First-principles data

crystal; space group; system; functional; result; measured
GeSi2; P2/m; -; r2SCAN+rVV10; "theoretical largest gap near EF 0.685 eV; theoretical HOMO-LUMO gap 0.685 eV"; -
chalcopyrite CuGaSe2; I-42d, tetragonal; iridium at the gallium position, 1 out of 8; HSE06 hybrid DFT; "theoretical largest gap near EF 0.541 eV; theoretical HOMO-LUMO gap 0.000 eV"; undoped CuGaSe2 (chalcopyrite, I-42d): band gap 1.73 eV (low temperature)
rhombohedral CdB2GeO6; R-3, rhombohedral; zinc at the cadmium position, 1 out of 4; HSE06 hybrid DFT; "theoretical largest gap near EF 5.588 eV; theoretical HOMO-LUMO gap 5.588 eV"; -
fergusonite LuNbO4; C2/c, monoclinic; gold at the niobium position, 1 out of 4; B3PW91; "theoretical largest gap near EF 3.403 eV; theoretical HOMO-LUMO gap 3.403 eV"; -
rhombohedral Ca4Sn3GeN8; R-3m, rhombohedral; indium at the tin position, 1 out of 6; HSE06 hybrid DFT; "theoretical largest gap near EF 1.715 eV; theoretical HOMO-LUMO gap 0.000 eV; net magnetic moment of the simulation cell (spin only) 1 μ_B; largest on-site spin moment 0.198 μ_B"; -
monoclinic Sc2InN3; C2/c, monoclinic; neutral antisite indium on the scandium sublattice (site 2 of 2), 36-atom supercell; HSE06 hybrid DFT; "theoretical largest gap near EF 2.694 eV; theoretical HOMO-LUMO gap 2.694 eV"; -
BeZn3O4; Pmn21; Cd substituting for Zn (site 2 of 2), 1 in 12; DFT (PBEsol); "theoretical largest gap near EF 1.468 eV; theoretical HOMO-LUMO gap 1.468 eV"; -
rhombohedral CaZrN2; R-3m, rhombohedral; -; HSE06 hybrid DFT; "theoretical largest gap near EF 1.397 eV; theoretical HOMO-LUMO gap 1.397 eV"; -